O at the Σ5 (210)[001] symmetric tilt grain boundary in bcc Mo, 1.13 solute atoms per nm² | RPBE (remark: the same calculation in r2SCAN missed its lab check) | most negative segregation energy among the sites, from the most stable site in bulk Mo (negative = attractive): -2.42 eV